First-principles data

With r²SCAN, we obtain for the (001) surface plane of tetragonal La2Mn3IrSi4 (P-4m2) a surface energy σ of 1.48 J/m^2.